monoclinic gallium oxide, platinum replacing gallium (PtGa), 4i Wyckoff site, 6 O neighbours, mean distance 2.00 Å | G0W0 from r²SCAN + r²SCAN relaxation energies (remark: spin-orbit coupling matters here, and is left out; less sure for a partly filled d or f shell; the carriers may be the host's own; a charge may not be stable; the host's gap may be too narrow; not converged with the cell's size; not checked against measurements) | double donor level (2+/+) above E_v: 0.22 eV
B3 aluminum antimonide, oxygen replacing antimony (OSb) | DD-RSH-CAM (remark: spin-orbit coupling matters here, and is left out; a charge may not be stable; this method missed its lab check) | double acceptor level (−/2−) above E_v: 1.79 eV | double acceptor level (−/2−) below E_c: 0.00 eV
alpha-gallium nitride, missing nitrogen atom next to scandium replacing gallium (VN–ScGa), total magnetic moment 1 μB for q = 0 and 2 μB for q = -1 | HSE (remark: the spin is unsure) | acceptor level (0/−) above E_v: 3.10 eV | acceptor level (0/−) below E_c: 0.11 eV
N on Sb's site in free-standing monolayer antimonene (buckled honeycomb) | r²SCAN+rVV10 (remark: depends on the cell's size; such values missed their lab check) | acceptor level (0/−) above E_v: 1.57 eV | acceptor level (0/−) below E_c: -0.06 eV | (0/-1) charge transition level relative to the vacuum level: -3.50 eV
Sb substitutional at the Sn site of freestanding single-layer SnO | r²SCAN+rVV10 + spin-orbit coupling (remark: such values missed their lab check) | double acceptor level (−/2−) above E_v: 3.13 eV | double acceptor level (−/2−) below E_c: 0.27 eV | (-1/-2) charge transition level relative to the vacuum level: -2.73 eV | transition level (+/−) above E_v: 2.24 eV | transition level (+/−) below E_c: 1.17 eV | (+1/-1) charge transition level relative to the vacuum level: -3.62 eV
Al7BN8 (space group Cm), C on Al's site, an ordered alloy, on the 4b site with 4 N neighbours at a mean 1.90 Å | G0W0 from r²SCAN + r²SCAN relaxation energies (remark: the host's gap may be too narrow; not converged with the cell's size; not checked against measurements) | transition level (+/−) above E_v: 3.74 eV
wurtzite zinc oxide (space group No. 186), rhodium replacing zinc (RhZn) | DD-RSH-CAM (remark: less sure for a partly filled d or f shell; the host's gap may be too wide) | triple donor level (3+/2+) above E_v: 0.64 eV | triple donor level (3+/2+) below E_c: 3.30 eV
cubic SrTiO3 (space group Pm-3m), interstitial Na | DD-RSH-CAM + a hydrogenic model with r²SCAN's band mass (remark: a lower state may be missing; this method missed its lab check) | donor level (+/0) above E_v: 4.27 eV | donor level (+/0) below E_c: 0.00 eV